Computed values

Bi1 Hf1 [P6_3/mmc, no. 194] | r²SCAN | electronic density of states near the Fermi level (within about 0.2 eV): 0.520 states/eV per atom
C1 N2 O1 S2 [P2_12_12_1, no. 19] | HSE06+D3(BJ) | calculated band-gap energy: 3.2 eV
alpha-CF4 [C2/c, no. 15], at 2 GPa | PBEsol+D3(BJ) (remark: doubtful) | hole effective mass (harmonic mean over directions): 7.539 m_0
Be1 F4 K2 [I-42m, no. 121] | r²SCAN (remark: doubtful) | hole effective mass (harmonic mean over directions): 7.226 m_0
Mg8SeTe7 [R3m] | MACE-MPA-0 (machine-learned potential) (remark: without LO-TO splitting) | highest phonon wavenumber at q = 0 (without LO–TO splitting): 275 cm⁻¹
Al5 As1 In1 Sb5 [P3m1, no. 156] | TPSS (remark: doubtful: the gap is so narrow that the bands may be crossed or inverted) | calculated band-gap energy: 0.1 eV
Ruddlesden-Popper Ba2ZrO4 [I4/mmm, no. 139], +3% shear strain between [001] and [100] | DD-RSH-CAM | calculated min. direct gap: 6.059 eV
S1 Sc6 Sn2 [P-3m1, no. 164] | SevenNet-0 (machine-learned potential) | average volume per atom: 22 Å3/atom
ScTaCoSi2 [C2/m] | N12 | formation energy: -0.9 eV/atom
Hf8GaN4 [I4/m] | GGA-PBEsol | electronic density of states near the Fermi level (within about 0.4 eV): 0.473 states/eV per atom
ordered Ag2CdSi0.5Ge0.5S4 [Pm, no. 6], -1% biaxial strain in the (001) plane | r²SCAN | average volume per atom: 22 Å3/atom
Ca4H6BrCl [C2/m], -1.5% uniaxial strain along [010] | AM05 | CBM effective mass: 0.69 m_0